r²SCAN run on a-In–Ga–Zn–O with cation ratio In:Ga:Zn = 3:2:1, O atom (bonded to 1 In and 2 Ga; 3.32 Å from the defect) at interstitial H (charge +1; as a hydroxyl; nearest metals Ga at 2.3 Å, Zn at 2.5 Å, Ga at 2.7 Å, In at 2.7 Å and Ga at 3.0 Å) (remark: such values missed their lab check; a learned potential made the glass) finished: quadrupole coupling C_Q of ¹⁷O = 5.11 MHz, field-gradient asymmetry η = 0.38
PBEsol on HSE06 geometries run on m-ZrO2, Nb-N pair (Nb_Zr–N_O), charge -1, spin 1/2, on the O site with 4 Zr at a mean 2.21 Å, about C1 symmetry, nucleus: O with 3 Zr at 2.16 to 2.26 Å and 1 Nb at 2.20 Å, 2.2 Å from the atom with the most spin finished: isotropic ¹⁷O hyperfine coupling a = 1.53 MHz, axial ¹⁷O hyperfine coupling b (A∥ = a + 2b) = -3.67 MHz, quadrupole coupling eQVzz/h of ¹⁷O = -1.05 MHz, net spin on the atom (in its Voronoi cell) = 0.039 electrons